Calculations on a neutral P atom on As's site in unpassivated clean InAs(110) surface (surface supercell of 1.57 nm²) with r²SCAN+rVV10 (remark: this method missed its lab check) yield a surface segregation energy referenced to layer 6, negative if favored of 0.18 eV, an E_seg(6→2), negative = favourable of 0.00 eV, an E_seg (layer 6 → layer 3), negative if favorable of 0.03 eV and a segregation energy from the sixth to the fourth atomic layer, negative if favourable of 0.00 eV.